{"compound": "Al₂SbAs", "space_group": "P4̄m2", "system": "point defect Nᵢ, ordered phase of the alloy", "method": "r2SCAN+rVV10 with HSE06 band edges", "remark": "a lower state may be missing", "most positive stable charge [e]": 1}